First-principles data

ωB97X-D3(BJ) run on gas-phase reaction between WBr5 and CH3 yielding WBr4 and CH3Br by abstraction finished: first product's Hirshfeld charge on tungsten = 0.36 e, distance between the newly bonded C and Br atoms in the second product = 1.93 Å, Mayer bond order of the second product's new carbon–bromine bond = 1.00, Hirshfeld partial charge q(C) in the second product = -0.10 e
ωB97X-D3(BJ) run on gas-phase reaction between WCl6 and SiCl3 yielding WCl5 and SiCl4 by abstraction finished: first product's Hirshfeld charge on tungsten = 0.51 e, distance between the newly bonded Si and Cl atoms in the second product = 2.02 Å, Mayer bond order of the second product's new silicon–chlorine bond = 1.25, Hirshfeld partial charge q(Si) in the second product = 0.34 e